Computed values

At the r2SCAN+rVV10 shifted to the HSE06 gap level, rhombohedral Cl6H16N5O3Rh (space group R32, #155) shows a n_∞ of 1.79, an optical dielectric constant of 3.20, a refractive index n (λ = 589 nm) of 1.83, a long-wavelength Δn of 0.061, a birefringence at 589 nm of 0.066 and an Abbe coefficient of 25.
According to r2SCAN meta-GGA, orthorhombic HfIn4Ti3 (space group Pmma, #51) has a distance between the nearest titanium and indium atoms of 2.94 angstrom, a shortest Ti–Ti distance of 2.95 angstrom, a distance between the nearest hafnium and titanium atoms of 2.99 angstrom and a shortest In–In distance of 2.99 angstrom.
At the r2SCAN meta-GGA level, hexagonal Ag3Au2Pd (space group P6/mmm, #191) shows a plasma frequency of 6.31 eV, an rms band velocity at the Fermi level of 9.57 ×10⁵ m/s, a ρ_0 × λ of 12.1 ×10⁻¹⁶ Ω m², a minimum plasma energy ħω_p of 5.21 eV, a maximum plasma frequency of 8.07 eV and a resistivity scaling figure of merit ρλ for the best axis of 7.38 ×10⁻¹⁶ Ω m².
At the r2SCAN+rVV10 level, triclinic C5H11N2O5P (space group P-1, #2) shows an average electron effective mass of 5.60 m₀.
According to r2SCAN+rVV10 shifted to the HSE06 gap, rhombohedral LiCmPo2 (space group R-3m, #166) has a n_∞ of 3.08, an optical dielectric constant of 9.49, a refractive index n (λ = 589 nm) of 3.84, a long-wavelength Δn of 0.205, a birefringence at 589 nm of 0.496 and a photon energy at which the direct absorption coefficient reaches 1 μm⁻¹ of 1.66 eV.
According to r2SCAN+rVV10, triclinic C10H9ClO2 (space group P-1, #2) has a per-atom electron population of the occupied Cl(3p) states of 5.1 and an occupied Cl 3p band centre relative to the VBM of -3.12 eV.
At the r2SCAN meta-GGA level, tetragonal Ag4MnSe4 (space group I-42m, #121) shows a cell volume per atom of 22.5 Å3/atom.
At the HSE06 hybrid DFT level, monoclinic Na2Zn3(SeO3)4·2H2O (space group C2/c, #15) shows a calculated minimum direct band gap of 5.71 eV and a calculated band gap including spin-orbit coupling of 5.52 eV.
At the r2SCAN+U level, monoclinic Br6K2NaPu (space group P2_1/c, #14) shows a formation energy of -1.98 eV per atom.
According to r2SCAN+U+rVV10, monoclinic AlCl6Co (space group C2, #5) has a distance between the nearest cobalt and chlorine atoms of 2.25 angstrom and a distance between the nearest aluminum and chlorine atoms of 2.31 angstrom.
At the r2SCAN+rVV10 level, orthorhombic BaMgP2Sr (space group Cmc2_1, #36) shows an average Ba Bader charge of 1.26 e, an average Sr Bader charge of 1.43 e, an average Mg Bader charge of 1.57 e and an average P Bader charge of -2.13 e.
According to r2SCAN meta-GGA, orthorhombic Rh4SnTi3 (space group Pmma, #51) has an average Ti Bader charge of 1.46 e, an average Rh Bader charge of -1.19 e and an average Sn Bader charge of 0.37 e.